Simulation summary

N at the Σ3 (112)[1-10] symmetric tilt grain boundary in bcc Mo, one solute atom per 0.73 nm²; DFT-PBEsol (remark: only its sign in r2SCAN was checked against measurements); Rice-Wang ΔW_sep per solute, no solute migration to a better surface site after cleavage (< 0 embrittling) -0.43 eV
Ag at the Σ11 (332)[1-10] symmetric tilt grain boundary in fcc Cu, one solute atom per 1.20 nm²; DFT-r2SCAN (remark: only its sign was checked against measurements); ΔW_sep per solute atom (Rice-Wang), solute at the most stable site of either fracture surface, negative for embrittlement -0.29 eV; change in ideal work of separation per area, solute in its most stable free-surface site on either side -0.04 J/m2